Calculated properties

Formula; Space group; measured; Functional; ΔE_f [eV per atom]
WSiC2; P6_3mc; -; GGA-PBEsol; 0.29
B2 NiAl; Pm-3m; formation enthalpy -118 kJ/mol (ordered); GGA-PBE; -0.66